{"compound": "H-terminated Si(100)-(2×1) with one H per dimer atom", "system": "reaction Si-H* + FeCp2 → Si-Fe(C5H5)* + CpH (ligand exchange on a hydrogen-ended surface), 1.18 nm² cell", "method": "HSE06-D3(BJ)//r2SCAN+rVV10", "remark": "not checked against measurements; its electronic state is in doubt", "energy of the separated products relative to the separated reactants [eV]": 1.37, "energy needed to release the adsorbed product into the gas phase [eV]": -0.01}
{"compound": "β-PbF2(111)", "system": "reaction Pb* + 2 F* + 2 Zn(C2H5)2(g) → Pb vacancy + Pb(C2H5)2(g) + 2 ZnF(C2H5)(g) at a top Pb atom (originally bonded to 7 F), 1.35 nm² cell", "method": "ωB97M-V//r2SCAN+rVV10", "remark": "r2SCAN+rVV10 missed its lab check on which materials etch; may include a rearrangement of the surface; the vacancy's form may be peculiar to r2SCAN+rVV10", "ΔE_overall per atom removed [eV]": 3.40}
{"compound": "nitrogen on the oxygen site near the interface of a-HfO2 on a-SiO2", "system": "0.7 Å into the amorphous HfO2 from interface 1, at a site bonded to 1 Hf + 1 Si", "method": "r²SCAN", "remark": "one site in one model; the glass itself may hold the carrier; the same calculation in HSE06 missed its lab check", "(+1/-1) charge transition level above the a-HfO2 VBM [eV]": 0.77}
{"compound": "a-InZnO (In:Zn = 1:5)", "system": "Zn atom (bonded to 4 O at 1.94 to 2.03 Å) (the 3rd highest in coupling of 3 such), defect-free, quenched sample 6", "method": "r²SCAN", "remark": "such values missed their lab check; a learned potential made the glass", "zinc-67 quadrupolar coupling C_Q [MHz]": 12.4, "ηQ": 0.70}
{"compound": "a-InZnO (In:Zn = 5:1)", "system": "O atom (bonded to 4 In at 2.14 to 2.27 Å), defect-free, quenched sample 3", "method": "r²SCAN", "remark": "such values missed their lab check; a learned potential made the glass", "nuclear quadrupole coupling constant C_Q of ¹⁷O [MHz]": 1.71, "ηQ": 0.62}
{"compound": "Pca2₁ ZrO2 with 6.25% Lu on cation sites, compensated by vacancies on 1.56% of O sites", "system": "(111) film at 0% biaxial strain, one quasi-random Zr30Lu2O63 cell, uniform polarization reversal with the polar and spacer layers swapping roles", "method": "GGA-PBEsol", "remark": "not checked against measurements", "ferroelectric switching energy barrier [meV per formula unit]": 34.1, "relative energy of the reversed state (initial state = 0, dopants not redistributed) [meV per formula unit]": 14.1, "spontaneous polarization Ps (half the switched charge along c) [μC cm⁻²]": 49.2}
{"compound": "a-InGaO (In:Ga = 3:1)", "system": "O atom (of a hydroxyl; neighbours Ga at 2.08 Å (which has 6 O), In at 2.14 Å (5 O), Ga at 2.16 Å (5 O); H at 0.992 Å; 0.99 Å from the defect) at interstitial H (charge +1; as a hydroxyl; nearest metals In at 2.6 Å, Ga at 2.6 Å, Ga at 2.7 Å, In at 2.9 Å and In at 2.9 Å)", "method": "HSE06 on r2SCAN geometries", "remark": "such values missed their lab check; a learned potential made the glass", "nuclear quadrupole coupling constant C_Q of ¹⁷O [MHz]": -4.78, "ηQ": 0.46}
{"compound": "amorphous 2:3:1 indium-gallium-zinc oxide", "system": "O atom (neighbours Ga at 1.99 Å (which has 5 O), Ga at 2.04 Å (5 O), In at 2.13 Å (4 O), In at 2.20 Å (6 O); 2.48 Å from the defect) at interstitial H (charge -1; as H on metal; nearest metals Ga at 1.7 Å, In at 1.9 Å, Ga at 2.8 Å, Ga at 3.0 Å and Ga at 3.0 Å)", "method": "LAK on r2SCAN geometries", "remark": "such values missed their lab check; a learned potential made the glass; usually not the lowest form at this charge", "nuclear quadrupole coupling constant C_Q of ¹⁷O [MHz]": 2.11, "ηQ": 0.81}
{"compound": "zinc telluride", "space_group": "F-43m", "system": "phosphorus in an interstitial position, in the growth that favours it most, with chemical potentials relative to the elements of 0 eV for P", "method": "r2SCAN+rVV10 with HSE06 band edges", "remark": "a lower state may be missing; not checked against measurements", "ΔEf(q = +2) with the Fermi energy at the VBM [eV]": 2.40}
{"compound": "interstitial H in amorphous InGaZnO4 of low density (5.24 g/cm³)", "system": "168-atom sample no. 8", "method": "DD-PBE0 + transition-state theory with r2SCAN prefactors", "remark": "a learned potential made the glass; the activation energy is too high, to judge by measurements", "activation energy of the defect's diffusivity at charge +1, 100 to 400 °C [eV]": 1.34}
{"compound": "In on one top-plane N site of the N-terminated ε-TaN(10-11) surface", "system": "In relaxes off the site", "method": "rev-vdW-DF2", "remark": "this method missed its lab check on pure metals; metastable, as the impurity lies lower away from the site; reference state: metastable, as a structure with a displaced host atom lies over 1 eV lower", "ΔE_seg (this site minus the equivalent site at 4.8 Å depth) [eV]": -8.96}
{"compound": "a-GaZnO (Ga:Zn = 1:1)", "system": "Ga atom (neighbours O at 1.79, 1.83, 1.89 and 1.99 Å; nearest metal Zn at 2.76 Å; 2.69 Å from the defect) at an O vacancy (charge +2; the missing O was bonded to 2 Ga and 1 Zn; nearest metals Ga at 1.8 Å, Zn at 2.5 Å, Ga at 2.6 Å, Ga at 2.7 Å and Ga at 3.4 Å)", "method": "HSE06 on r2SCAN geometries", "remark": "such values missed their lab check; a learned potential made the glass; includes a lasting rearrangement of the glass", "⁷¹Ga NMR quadrupolar coupling parameter C_Q [MHz]": -18.0, "ηQ": 0.46}
{"compound": "4H-silicon carbide", "system": "defect pair of a vanadium-on-silicon substitution and fluorine in an interstitial position, 4H polytype, charge -2, spin 1, on the hexagonal site of Si, about Cs symmetry, nucleus: Si with 4 C at 1.81 to 1.91 Å, 3.1 Å from the atom with the most spin, mean of 2 alike", "method": "HSE06", "remark": "the isotropic part lacks core polarization", "smallest-magnitude principal value of the ²⁹Si hyperfine tensor [MHz]": -9.33, "intermediate-magnitude principal value of the ²⁹Si hyperfine tensor [MHz]": -9.43, "²⁹Si A-tensor eigenvalue of greatest magnitude [MHz]": -11.5}
{"compound": "initially bare Pd(111), after adsorbing 11.4 Cl per nm²", "system": "0.79 nm² cell", "method": "rev-vdW-DF2//r2SCAN+rVV10", "remark": "a rebuilt layer, which a real surface needn't reach; its electronic state is in doubt; r2SCAN+rVV10 missed its lab check on level shifts; r2SCAN+rVV10's magnetism here may be an artefact", "electron work function [eV]": 6.00, "change in work function from the unmodified surface [eV]": 0.50}
{"compound": "β-silicon nitride", "system": "rhodium-on-silicon substitution, charge +1, no free-carrier scattering, 1e20 defects/cm³", "method": "r2SCAN + T-matrix and Boltzmann transport", "remark": "this method missed its lab check on dopants that give free carriers; the defect's scattering is probably a little low; may not be converged in the phonon mesh; this method makes the pure crystal's conductivity far too high", "300 K lattice thermal conductivity k⊥c [W m⁻¹ K⁻¹]": 49.8, "lattice thermal conductivity along the c axis at 300 K [W m⁻¹ K⁻¹]": 88.9}
{"compound": "Ga at the Σ5 (001) twist grain boundary in bcc Mo", "system": "one solute atom per 0.99 nm²", "method": "RPBE", "remark": "the same calculation in r2SCAN missed its lab check", "E_seg at the most favorable segregation site, relative to a substitutional site in bulk Mo (negative if bound) [eV]": -0.51}
{"compound": "Ta4N3", "space_group": "I4/mmm", "system": "diffusion of interstitial fluorine, on the way F takes a site of N and pushes that atom out, in the fastest direction, nearly isotropic, under 1 bar of F2, as if the solution stayed dilute and no compound formed", "method": "RPBE + harmonic transition-state theory on rescaled r2SCAN geometries and vibrations", "remark": "not checked against measurements", "log₁₀ of the permeability Φ (atoms m⁻¹ s⁻¹) at 100 °C": -21.3, "log₁₀ of the permeability Φ (atoms m⁻¹ s⁻¹) at 400 °C": -3.7, "log₁₀ of the permeability Φ (atoms m⁻¹ s⁻¹) at 800 °C": 4.5}
{"compound": "Ag atom inserted into amorphous SiOCN containing 11% H", "system": "charge +1, mean over cells", "method": "r²SCAN", "remark": "not checked against measurements; the glass is a bond-switching model", "barrier to diffuse 10 Å from its lowest-energy site [eV]": 0.91}
{"compound": "SiO2(0001) (α-quartz) slab with a bare, siloxane-closed surface and 0.7 HCl per nm² added", "system": "recoil ejection of SiCl from the surface, kick along the outward normal to the group SiCl as a whole, which has 3 Si-O bonds to the surface and whose Si lies 1.94 Å below the highest atom, 1.44 nm² cell at 0 K", "method": "PBEsol on r2SCAN geometries", "remark": "not checked against measurements", "energy cost of removing a neutral SiCl group with both fragment and surface held rigid [eV]": 15.80}
{"compound": "rock salt-type AlN:Ga,Gd (12.5% Ga, 12.5% Gd, relative to all cations)", "system": "stress-free, one quasi-random Al36Ga6Gd6N48 cell", "method": "r2SCAN+rVV10", "effective number of nearest neighbors of Al": 5.5, "d_mean(Al), bond length [Å]": 2.046, "effective number of nearest neighbors of Gd": 5.9, "d_mean(Gd), bond length [Å]": 2.294, "effective number of nearest neighbors of Ga": 5.5, "d_mean(Ga), bond length [Å]": 2.096}
{"compound": "vitreous Nb2O5", "system": "one Kr atom", "method": "transition-state theory on rev-vdW-DF2 on r2SCAN+rVV10 geometries", "remark": "not checked against measurements; a learned potential made the glass; uncertain by an order of magnitude or more; a real film may be far more permeable; in some cells one of the path's saddles is unconfirmed, so the barrier may be too low, or the gas only turns or shifts at the saddle", "dilute-gas permeability at 25 °C (log10 of the value in mol/(m s Pa), median of 5 cells)": -59.3, "dilute-gas permeability at 200 °C (log10 of the value in mol/(m s Pa), median of 5 cells)": -42.7, "dilute-gas permeability at 400 °C (log10 of the value in mol/(m s Pa), median of 5 cells)": -34.3}
{"compound": "Al(CH3CH(CH2)CH3)3 adsorbed on Al-terminated RuAl(100) precovered with 2.5 (Cp) per nm²", "system": "1.61 nm² cell", "method": "rev-vdW-DF2", "maximum Al–C bond distance in the adsorbate [Å]": 2.02, "maximum C-C bond length within the adsorbate [Å]": 1.54}
{"compound": "F on O's site in amorphous In-Ga oxide (In:Ga = 1:2)", "system": "at an O site originally bonded to Ga at 1.84 Å, Ga at 1.88 Å, In at 2.17 Å", "method": "HSE06 (relaxed in HSE06)", "remark": "a learned potential made the glass; not checked against measurements; one site in one model", "Fermi level, counted upwards from the conduction band minimum, at which the ion takes two electrons and parts into a neutral O vacancy and a distant ion (charge +1) [eV]": 0.41}
{"compound": "amorphous Ga-Zn oxide (Ga:Zn = 1:5)", "system": "11 O atoms (those within 4 Å of the defect) at an O vacancy (charge 0; the missing O was bonded to 4 Zn; nearest metals Zn at 1.6 Å, Zn at 1.7 Å, Zn at 1.7 Å, Zn at 2.0 Å and Zn at 3.1 Å)", "method": "r²SCAN", "remark": "not checked against measurements; a learned potential made the glass", "initial-state ⟨EB(defect) − EB(no defect)⟩ for the O 1s level of the same atoms [eV]": 0.04}